Simulation summary

Q: What does HSE06 give for a neutral missing Se atom (v_Se) (site 5 of 6) in W₃ReS₂Se₆ (No. 6) (24 atoms per supercell, pure elements as reference) (remark: doubtful: it includes the strain energy of another functional's geometry)?
A: The E_form is 1.83 eV.